Calculated properties

dibismuth triselenide (Pnma) (at 3 GPa) was studied in DFT (PBEsol), where its electron effective mass equals 0.30 m_e. Experimentally, Bi2Se3 (R-3m) at ambient pressure has an electron mass of 0.16 m_e (density-of-states, from transport, extrapolated to band edge).